DFT results

The (100) surface of AgVOF4 in P2_1/c, No. 14 (terminated by F (out of VF) over 2 F, V (out of VF) and AgO) was studied in DFT (r2SCAN), where its E − E_VBM of occupied surface states equals 0.17 eV and its isotropic surface stress f (tensile positive) equals 0.4 N/m.

The (10-10) surface of SrPdP in P6_3/mmc, No. 194 (terminated by P (out of PdP) over Pd (out of PdP) and 2 Sr) was studied in DFT (r2SCAN), where its isotropic surface stress f (tensile positive) equals 0.0 N/m.